At the DD-PBE0 on HSE06 geometries level, an interstitial hydrogen atom neighboring a titanium dopant on a hafnium site in ordered Hf₀.₅Zr₀.₅O₂ (Pc) (polar orthorhombic phase, Hf and Zr in alternate (001) planes, charge -2, spin 1/2, about C1 symmetry, nucleus: Zr with 7 O at 2.05 to 2.25 Å, 3.42 Å from the atom with the most spin) (remark: not checked against measurements) shows a ⁹¹Zr quadrupole coupling constant CQ of -20.9 MHz.
At the PBEsol on HSE06 geometries level, Cl on O's site next to F on O's site in monoclinic ZrO2 (P21/c) (charge -1, spin 1/2, on the O site with 3 Zr at a mean 2.09 Å and the O site with 3 Zr at a mean 2.09 Å, about C1 symmetry, nucleus: Zr with 7 O at 2.06 to 2.29 Å, 3.26 Å from the atom with the most spin) (remark: not checked against measurements; this charge is never the stable one) shows a ⁹¹Zr quadrupole coupling constant CQ of -19.9 MHz.